Computed values

Task: estimate the r²SCAN+U result for LaW4O12 [Im-3m, no. 229].
Answer: volume 13.5 Å³/atom

Task: estimate the r2SCAN result for CsBrF2 [Pnma, no. 62].
Answer: volume 27.2 Å³/atom